Calculated properties

HSE06 on r2SCAN+rVV10 geometries predicts that a free-standing (-111) film of 2 cation layers cut from monoclinic (P21/c) HfO2 (in-plane lattice relaxed, with areas as cut, bare) (remark: not checked against measurements) has an E_surf (mean of both faces) of 1.0 J m-2, a total energy relative to the bulk m-phase (P21/c) of 696.2 meV per cation and an abs(E_vac(top face) − E_vac(bottom face)) of 0.00 eV.

HSE06 on r2SCAN+rVV10 geometries gives an unsupported (011) nanosheet comprising 4 cationic layers of m-Hf0.5Zr0.5O2 (P21/c) (alternating Hf and Zr planes, bare surfaces) (remark: not checked against measurements) an E_surf (mean of both faces) of 1.5 J m-2, a total energy relative to the bulk m-phase (P21/c) of 864.9 meV per cation and an abs(E_vac(top face) − E_vac(bottom face)) of 0.01 eV.